Calculated properties

## wurtzite AlN, C replacing N next to Zr replacing Al, charge +1, spin 1/2, about C3v symmetry, nucleus: N with 4 Al at 1.89 to 1.90 Å, 2.94 Å from the atom with the most spin, mean of 3 alike
hybrid DFT (HSE06) results
¹⁴N principal hyperfine coupling constant (smallest in magnitude): 2.31 MHz
¹⁴N A-tensor eigenvalue of intermediate magnitude: 2.37 MHz
A(¹⁴N) principal value (largest in magnitude): 10.9 MHz
core contribution to A_iso(¹⁴N): -2.70 MHz